compound & method & remark & result \\
\hline
a-Ge$_{15}$As$_{35}$Te$_{50}$ (at.%) & r²SCAN with HSE06's shift & a learned potential made the glass & refractive index at 1550 nm 4.289 \\
a-Si$_{0.9}$Al$_{0.1}$O$_{0.13}$N$_{1.21}$ & r²SCAN & a learned potential made the glass & static dielectric constant 8.64 \\
a-Ga$_{10}$Ge$_{8}$As$_{27}$S$_{55}$ (at.%) & r²SCAN+D3 & a learned potential made the glass & formation energy -0.242 eV/atom \\
a-(Ta$_{2}$O$_{5}$)$_{0.55}$(ZrO$_{2}$)$_{0.45}$ & r²SCAN+rVV10 & a learned potential made the glass & density 7.084 g/cm³; Young's modulus 94.0 GPa; mean coordination of the cations 5.84; mean bond length 2.014 Å; formation energy -3.18 eV/atom \\
a-HfO$_{2}$–TeO$_{2}$ (32 mol% HfO$_{2}$, 68 mol% TeO$_{2}$) & r²SCAN & a learned potential made the glass & static dielectric constant 16.8 \\
a-Si$_{0.83}$B$_{0.17}$O$_{1.25}$N$_{0.44}$ & r²SCAN with HSE06's shift & a learned potential made the glass & computed Tauc gap 5.96 eV; refractive index at 633 nm 1.619 \\
amorphous Ga13Te65Se22 & r²SCAN with HSE06's shift & a learned potential made the glass & refractive index at 1550 nm 4.359 \\
amorphous Fe55P24Co21 & r²SCAN & a learned potential made the glass & density 7.305 g/cm³; mean coordination 12.2; mean bond length 2.539 Å; formation energy -0.162 eV/atom \\
a-(SiO$_{2}$)$_{0.574}$(ZnO)$_{0.362}$(B$_{2}$O$_{3}$)$_{0.064}$ & r²SCAN+rVV10 & a learned potential made the glass & density 3.048 g/cm³; Young's modulus 60.6 GPa; mean coordination of the cations 3.91; mean bond length 1.726 Å; formation energy -2.53 eV/atom \\
a-Ge$_{24}$Si$_{16}$Se$_{60}$ (at.%) & r²SCAN+D3 & a learned potential made the glass & computed gap without tail states 1.98 eV \\
a-(SiO$_{2}$)$_{0.795}$(Al$_{2}$O$_{3}$)$_{0.145}$(B$_{2}$O$_{3}$)$_{0.06}$ & r²SCAN with HSE06's shift & a learned potential made the glass & computed Tauc gap 7.02 eV; refractive index at 633 nm 1.494 \\
a-Si$_{58}$C$_{19}$O$_{7}$H$_{16}$ (at.%, mass density 2.292 g cm⁻³) & r²SCAN with HSE06's shift & a learned potential made the glass; this method failed a lab check: refractive index & refractive index at 633 nm 3.085 \\
amorphous Hf74Sc18Si8 oxynitride with 17% N & r²SCAN with HSE06's shift & a learned potential made the glass & computed Tauc gap 4.24 eV; refractive index at 633 nm 2.163 \\
amorphous Hf86Ti9Ta5 oxide & r²SCAN+rVV10 & a learned potential made the glass & density 8.927 g/cm³; Young's modulus 147 GPa; mean coordination of the cations 6.33; mean bond length 2.091 Å; formation energy -3.65 eV/atom \\
a-Si$_{0.7}$Y$_{0.16}$Mg$_{0.14}$O$_{0.41}$N$_{0.91}$ & r²SCAN with HSE06's shift & a learned potential made the glass & computed Tauc gap 4.43 eV; refractive index at 633 nm 1.978 \\
a-La$_{0.74}$Hf$_{0.15}$Y$_{0.11}$O$_{1.37}$N$_{0.14}$ & r²SCAN+rVV10 & a learned potential made the glass & density 6.531 g/cm³; Young's modulus 82.4 GPa; mean coordination of the cations 6.11; mean bond length 2.391 Å; formation energy -3.48 eV/atom \\